Computed values

[SevenNet-l3i5 (machine-learned potential)] NbTaMoC₃ (space group I4mm, tetragonal): energy of formation = -0.36 eV per atom
[PBE+D3(BJ)] Al3As2Sb (space group I-4m2) (remark: doubtful: it includes the strain energy of another functional's geometry): energy of formation = -0.30 eV per atom